DFT results

- Sn3SeTe2 (P-3m1, no. 164), under uniaxial strain of -1% in the [0001] direction: AM05 (remark: without LO-TO splitting) highest optical phonon frequency at Γ 143 cm⁻¹
- Zr-Co-Ni-Bi compound Zr2CoNiBi2 (P-4m2, no. 115): MACE-MPA-0 (machine-learned potential) (remark: without LO-TO splitting) highest optical phonon frequency at Γ 236 cm⁻¹
- Li-Ag compound LiAg2 (Fd-3m, no. 227): PBEsol (remark: without LO-TO splitting) highest optical phonon frequency at Γ 261 cm⁻¹
- Ce-Cu-Al compound CeCu2Al3 (P6/mmm, no. 191): SevenNet-0 (machine-learned potential) (remark: without LO-TO splitting) highest optical phonon frequency at Γ 417 cm⁻¹
- CrFe5Pd (R3m): SevenNet-l3i5 (machine-learned potential) (remark: without LO-TO splitting) highest optical phonon frequency at Γ 433 cm⁻¹
- potassium cadmium tin bromide K2CdSnBr6 (R3, no. 146): AM05 (remark: without LO-TO splitting) highest optical phonon frequency at Γ 152 cm⁻¹
- Sr4Au3Sb (I4/mmm): PBEsol (remark: without LO-TO splitting) highest optical phonon frequency at Γ 149 cm⁻¹
- Nb-Pb compound Nb4Pb3 (I4/mmm, no. 139): PET-OMat-S (machine-learned potential) (remark: without LO-TO splitting) highest optical phonon frequency at Γ 206 cm⁻¹
- Ta-W-Co compound TaW2Co (Fm-3m, no. 225): PBEsol (remark: not the ground state; without LO-TO splitting) highest optical phonon frequency at Γ 207 cm⁻¹
- CrPd4Au3 (I4/mmm): PET-OMat-S (machine-learned potential) (remark: without LO-TO splitting) highest optical phonon frequency at Γ 190 cm⁻¹
- magnesium zinc mercury telluride MgZnHg2Te4 (I-42m, no. 121): PBEsol (remark: without LO-TO splitting) highest optical phonon frequency at Γ 244 cm⁻¹
- Al2Se3S2 (Cm, no. 8): MACE-MPA-0+D3(BJ) (machine-learned potential) (remark: without LO-TO splitting) highest optical phonon frequency at Γ 447 cm⁻¹
- lead zirconium hafnium oxide Pb2ZrHfO6 (P4mm, no. 99): MACE-MPA-0 (machine-learned potential) (remark: without LO-TO splitting) highest optical phonon frequency at Γ 736 cm⁻¹
- Cd4HgS3Se2 (Imm2, no. 44): Stillinger-Weber (force field) (remark: without LO-TO splitting) highest optical phonon frequency at Γ 371 cm⁻¹
- Sc5PAs4 (Immm, no. 71): PET-MAD-S 1.6 (machine-learned potential) (remark: without LO-TO splitting) highest optical phonon frequency at Γ 296 cm⁻¹
- AsSI (P-1, no. 2): rVV10 (remark: without LO-TO splitting) highest optical phonon frequency at Γ 307 cm⁻¹
- Mg-Co-Sn compound MgCo2Sn (P4/mmm, no. 123): LDA (remark: without LO-TO splitting) highest optical phonon frequency at Γ 334 cm⁻¹
- La-Ru-Zn compound La3Ru2Zn4 (C2/m, no. 12): PET-OMat-S (machine-learned potential) (remark: without LO-TO splitting) highest optical phonon frequency at Γ 190 cm⁻¹
- C6H6BrN (P21/m, no. 11), P = 3 GPa: PET-OMAD-S+D3(BJ) (machine-learned potential) (remark: without LO-TO splitting) highest optical phonon frequency at Γ 3123 cm⁻¹
- Co-Ni-Cu compound CoNi4Cu3 (Cmm2, no. 35): EAM (force field) (remark: without LO-TO splitting) highest optical phonon frequency at Γ 309 cm⁻¹
- V-W compound V6W (R-3, no. 148): PET-OMAD-S (machine-learned potential) (remark: without LO-TO splitting) highest optical phonon frequency at Γ 255 cm⁻¹
- sodium thallium manganese hydride NaTlMnH6 (F-43m, no. 216): WC (remark: not the ground state; without LO-TO splitting) highest optical phonon frequency at Γ 1679 cm⁻¹
- Nb-Mn-Zn compound Nb3Mn8Zn (P3m1, no. 156): PET-OMat-S (machine-learned potential) (remark: without LO-TO splitting) highest optical phonon frequency at Γ 334 cm⁻¹
- niobium germanide Nb2Ge (I4/mcm, no. 140): PBEsol (remark: without LO-TO splitting) highest optical phonon frequency at Γ 305 cm⁻¹